DFT-r2SCAN gives CaAu6Sb2 [C2/m] an ε′(633 nm) of -5.6 and an ε″(633 nm) of 21.

DFT-r2SCAN predicts that Mg3WRh4 [I4/mmm] has an ε′(633 nm) of 3.1 and an ε″(633 nm) of 24.

DFT-r2SCAN predicts that Ba2CuAu6Sn [C2/m] has an ε′(633 nm) of -5.5 and an ε″(633 nm) of 16.

DFT-r2SCAN predicts that Ca2Ni3PtSb4 [P-4m2] has an ε′(633 nm) of -2.9 and an ε″(633 nm) of 9.6.

DFT-r2SCAN gives Hf3Pt12Au [P4/mmm] an ε′(633 nm) of 8.7 and an ε″(633 nm) of 35.

DFT-r2SCAN gives CaMgAg4 [P6/mmm] an ε′(633 nm) of -19 and an ε″(633 nm) of 9.0.

DFT-r2SCAN predicts that ScZrPd [P4mm] has an ε′(633 nm) of -7.3 and an ε″(633 nm) of 16.

DFT-r2SCAN gives Ni8Ge2Si [Immm] an ε′(633 nm) of -10 and an ε″(633 nm) of 17.

DFT-r2SCAN predicts that ScZrZn [Cmcm] has an ε′(633 nm) of -6.4 and an ε″(633 nm) of 16.

DFT-r2SCAN predicts that CaAgAu2Al2 [P-3m1] has an ε′(633 nm) of -5.7 and an ε″(633 nm) of 14.

r²SCAN+rVV10 gives Y8AsP3Te4 [R-3m] an ε′(633 nm) of 5.5 and an ε″(633 nm) of 5.5.

DFT-r2SCAN predicts that CaZn3Al2 [P6/mmm] has an ε′(633 nm) of -8.4 and an ε″(633 nm) of 34.

DFT-r2SCAN predicts that ThCr2Si2 [I4/mmm] has an ε′(633 nm) of 14 and an ε″(633 nm) of 22.

DFT-r2SCAN predicts that YMgPt4Si2 [Amm2] has an ε′(633 nm) of 0.76 and an ε″(633 nm) of 17.

DFT-r2SCAN gives LiYb3Cd2 [P-3m1] an ε′(633 nm) of -7.5 and an ε″(633 nm) of 8.1.

DFT-r2SCAN predicts that VNiZn2 [P4mm] has an ε′(633 nm) of 4.7 and an ε″(633 nm) of 24.

DFT-r2SCAN gives CsCl-type ErZn an ε′(633 nm) of 2.8 and an ε″(633 nm) of 18.

DFT-r2SCAN gives SrCa2Mg [P4mm] an ε′(633 nm) of -7.0 and an ε″(633 nm) of 4.6.

DFT-r2SCAN predicts that Hf3GeC2 [P63/mmc] has an ε′(633 nm) of 2.3 and an ε″(633 nm) of 21.

DFT-r2SCAN predicts that YCu4Zn8 [I4/mmm] has an ε′(633 nm) of -13 and an ε″(633 nm) of 15.

DFT-r2SCAN gives Ti3GaC2 [P63/mmc] an ε′(633 nm) of 6.9 and an ε″(633 nm) of 20.

DFT-r2SCAN gives YbAs [Fm-3m] an ε′(633 nm) of 1.4 and an ε″(633 nm) of 5.7.

DFT-r2SCAN gives Ba2ZnNbO6 [Fm-3m] an ε′(633 nm) of 1.3 and an ε″(633 nm) of 0.32.

r²SCAN+rVV10 predicts that Nb2WSe6 [C2/m] has an ε′(633 nm) of 10 and an ε″(633 nm) of 12.